Simulation summary

AgBiMg, (110) film, slab thickness of about 12 Å | HSE06 | N(E) within ~0.2 eV of E_F 0.146 states/eV per atom
D019 InNi3 | BEEF-vdW | net magnetization 0.12 μB/atom
tetragonal NbTa2W5 [No. 139], (100)-oriented surface, t_film = 6.8 Å | HSE06 | E_vac − E_F 4.87 eV
AgCuS6 [C2/m], sheet, 2 layers | r²SCAN+D3(BJ) | N(E) within ~0.2 eV of E_F 0.330 states/eV per atom
NbS [P3m1], Lu substituting for Nb, 1 in 18 | PET-OMat-S (machine-learned potential) | substitutional energy -1.54 eV
Hf2Se7TeTi2, V_Se^0 (site 3 of 7) in a sheet, supercell of 36 atoms | r²SCAN+SOC | E_vac − E_F 5.05 eV
La2YO3 [P-3m1], neutral Y-on-La antisite, 24-atom cell | r²SCAN | average outward displacement of the defect's nearest neighbors -0.219 Å | maximum change in position of a host atom 0.251 Å
trigonal AgRh2Sr6 [No. 162] | GGA-PBEsol | enthalpy of formation -0.12 eV atom⁻¹
tetragonal Ag2AuSn [No. 119], Pt_Ag (site 1 of 2), 1 out of 16 | GGA-PBEsol | substitutional energy -0.44 eV
CdGa2HfO6 [P-3m1], (10-10) surface, 5.9 Å film | GGA-PBEsol | ionization potential (IP) 5.87 eV
monoclinic Mg3S7Zn4 [No. 8], V_Mg^0 (site 1 of 3), supercell of 42 atoms | GGA-PBEsol (remark: doubtful: the moment doesn't fit the electron count, so bands are partly filled on this k-mesh) | total magnetization of the cell 1.243 μB | maximum spin magnetic moment on a single atom 0.175 μB
GaSc3, (10-10) film, around 11 angstroms thick, outermost scandium swapped out for titanium | HSE06 | net magnetization 0.89 μB/atom